DFT results

r²SCAN predicts that a vacancy of O next to interstitial H in alpha-quartz SiO2 [P3221] (charge -1) has a Bader charge of Si (one atom 3.5 Å from the defect's centre) of 3.23 e and a Bader charge of Si (one atom 4.1 Å from the defect's centre) of 3.22 e.